According to r2SCAN+rVV10, ordered MgHfTe₂I₀.₅Br₁.₅ (P3̄m1, No. 164) has a bulk modulus K of 22 GPa. At the r²SCAN level, GaIrSi₆ (R3̄m, No. 166) shows a bulk modulus K of 107 GPa. According to r2SCAN+U, FeAl3O6 (R3) has a bulk modulus K of 244 GPa. Experiment gives CuGaSe2 (chalcopyrite, I-42d) a bulk modulus of 71 GPa. According to r²SCAN, CuGaSe2 (P-4m2) has a bulk modulus K of 70 GPa. According to r²SCAN, Sr4In3Ga4Al3Ge13 (P-43n) has a bulk modulus K of 60 GPa. At the r2SCAN+rVV10 level, TaOI₃ (tantalum oxytriiodide) (C2/m, No. 12) shows a bulk modulus K of 26 GPa. At the r²SCAN level, B₄MgN₂Sc₃ (R3̄m, No. 166) shows a bulk modulus K of 184 GPa. At the r²SCAN level, RbZnIn2P3 (P42/mmc) shows a bulk modulus K of 54 GPa. According to r2SCAN+rVV10, Ga₂Te₅Zn₄ (I4₁/amd, No. 141) has a bulk modulus K of 51 GPa. At the r2SCAN+U level, MgNiMnF6 (Pmn21) shows a bulk modulus K of 106 GPa. At the r²SCAN level, ordered LuI₀.₅Br₂.₅ (F222, No. 22) shows a bulk modulus K of 7 GPa. According to r²SCAN, BaGeHgTe₄ (Ama2, No. 40) has a bulk modulus K of 24 GPa. According to r²SCAN, Y3N2Te (P63/mmc) has a bulk modulus K of 119 GPa. At the r2SCAN+rVV10 level, Rh₂ScTe₂Tm (P4̄m2, No. 115) shows a bulk modulus K of 121 GPa. At the r2SCAN+rVV10 level, NaPS₂Sc₂ (P3̄m1, No. 164) shows a bulk modulus K of 69 GPa. At the r²SCAN level, ordered HgTa₀.₅Nb₀.₅O₃ (Ima2, No. 46) shows a bulk modulus K of 119 GPa.